First-principles data

ωB97X-D3(BJ) gives the gas-phase reaction Ru(C2H5)Cp(CO)2 + Si(OH)(CH3)(OSiH3)2 → Ru(OSi(CH3)(OSiH3)2)Cp(CO)2 + C2H6 (second reactant: a molecular model of a silanol beside a methyl; surface modeled: a low-k organosilicate) a distance between the newly bonded Ru and O atoms in the first product of 2.05 Å, a MBO(Ru–O) for the new bond in the first product of 0.63, a Hirshfeld stockholder charge on the first product's ruthenium atom of 0.41 e, a length of the newly formed H–C bond in the second product of 1.10 Å and a MBO of the newly formed H–C bond in product 2 of 0.98.
ωB97X-D3(BJ) predicts that gaseous Ru(acac)3⁻ (singlet, anion of: tris(acetylacetonato)ruthenium) has a distance from central Ru to ligand O of 2.059 Å, a narrowest O–Ru–O angle of 89 ° and a max. bond angle O-Ru-O of 177 °.